Simulation summary

Q: What does r²SCAN give for hexagonal CaAuSi in P-6m2, hexagonal?
A: The N(E$_F$) is 0.39 per eV per atom.

Task: estimate the r²SCAN result for Ti2NbIn in Cmcm.
Answer: N(E$_F$) 0.97 per eV per atom

Task: estimate the r²SCAN result for orthorhombic CaAg$_2$In$_4$ in Pnma, orthorhombic.
Answer: N(E$_F$) 0.31 per eV per atom

Task: estimate the r²SCAN result for trigonal KCdZnF$_6$ in P312, trigonal.
Answer: N(E$_F$) 0.66 per eV per atom

Task: estimate the r²SCAN result for tetragonal Mg$_2$Ag$_2$Zn$_5$Al in P4/mbm, tetragonal.
Answer: N(E$_F$) 0.27 per eV per atom

Task: estimate the r²SCAN result for rhombohedral Y$_3$Cu$_2$Al$_7$ in R-3m, rhombohedral.
Answer: N(E$_F$) 0.40 per eV per atom

Task: estimate the r²SCAN result for orthorhombic YWN$_2$ in Pnma, orthorhombic.
Answer: N(E$_F$) 0.057 per eV per atom

Task: estimate the r²SCAN result for tetragonal Mg$_5$Au$_4$Ga in P4/mmm, tetragonal.
Answer: N(E$_F$) 0.29 per eV per atom

Task: estimate the r²SCAN result for monoclinic La$_8$ZnIn$_2$ in C2/m, monoclinic.
Answer: N(E$_F$) 0.97 per eV per atom

Q: What does r²SCAN give for orthorhombic SrPdAl$_3$ in Cmcm, orthorhombic?
A: The N(E$_F$) is 0.28 per eV per atom.

Task: estimate the r²SCAN result for Ti4Al5 in I4/mmm.
Answer: N(E$_F$) 0.73 per eV per atom

Task: estimate the r²SCAN result for monoclinic Nb$_6$VW$_2$ in C2/m, monoclinic.
Answer: N(E$_F$) 1.10 per eV per atom

Q: What does r²SCAN give for tetragonal Ca$_5$InGa$_2$ in I4/mcm, tetragonal?
A: The N(E$_F$) is 0.55 per eV per atom.

Task: estimate the r²SCAN result for rhombohedral La$_8$O$_5$N$_3$ in R-3m, rhombohedral.
Answer: N(E$_F$) 0.29 per eV per atom

Task: estimate the r2SCAN+rVV10 result for Y6C2Bi3 in I4/mmm.
Answer: N(E$_F$) 0.32 per eV per atom

Q: What does r²SCAN give for monoclinic Y$_3$Pd$_2$Sn$_4$ in C2/m, monoclinic?
A: The N(E$_F$) is 0.57 per eV per atom.

Q: What does r²SCAN give for tetragonal Co$_4$Ni$_4$Ir in I4/mmm, tetragonal?
A: The N(E$_F$) is 1.01 per eV per atom.

Task: estimate the r²SCAN result for triclinic ZnP in P-1, triclinic.
Answer: N(E$_F$) 0.012 per eV per atom

Task: estimate the r²SCAN result for cubic CuAsF$_6$ in Fm-3m, cubic.
Answer: N(E$_F$) 0.12 per eV per atom

Q: What does r²SCAN give for orthorhombic Fe$_2$CoSnC in Cmmm, orthorhombic?
A: The N(E$_F$) is 0.42 per eV per atom.

Q: What does r²SCAN give for orthorhombic CaMgIr in Pnma, orthorhombic?
A: The N(E$_F$) is 0.45 per eV per atom.

Task: estimate the r²SCAN result for Ag3Zn in Pmmn.
Answer: N(E$_F$) 0.25 per eV per atom

Q: What does r²SCAN give for orthorhombic V$_3$CrMn in Cmcm, orthorhombic?
A: The N(E$_F$) is 0.61 per eV per atom.

Q: What does r²SCAN give for monoclinic Pd$_6$PtBi$_2$ in C2/m, monoclinic?
A: The N(E$_F$) is 0.55 per eV per atom.

Task: estimate the r²SCAN result for PtCrO4 in I41md.
Answer: N(E$_F$) 0.31 per eV per atom

Task: estimate the r²SCAN result for hexagonal YAu$_5$ in P-62m, hexagonal.
Answer: N(E$_F$) 0.46 per eV per atom

Q: What does r²SCAN give for tetragonal TiIn$_2$ in P4/mmm, tetragonal?
A: The N(E$_F$) is 0.47 per eV per atom.

Q: What does r²SCAN give for rock-salt TiN in Fm-3m?
A: The N(E$_F$) is 0.41 per eV per atom.

Q: What does r2SCAN+rVV10 give for orthorhombic AuSnSe in Pnma, orthorhombic?
A: The N(E$_F$) is 0.28 per eV per atom.

Q: What does r²SCAN give for tetragonal La$_2$PdGa$_{12}$ in P4/nbm, tetragonal?
A: The N(E$_F$) is 0.27 per eV per atom.

Q: What does r²SCAN give for orthorhombic ordered Ba$_{0.75}$Sr$_{0.25}$Ag in Pmm2, orthorhombic?
A: The N(E$_F$) is 0.72 per eV per atom.

Q: What does r²SCAN give for NbNi12Sn3 in P4/mmm?
A: The N(E$_F$) is 0.23 per eV per atom.